Crystal & Symmetry & Case & Theory & Volume [Å³ per atom] \\
\hline
Al$_{3}$In$_{5}$P$_{7}$As & Cm & biaxial ε$_{∥}$ = +3%, (001) plane & PET-OMAD-S (machine-learned potential) & 24.3 \\
VSn3S8 & R-3m & - & PET-OMat-S (machine-learned potential) & 23.4 \\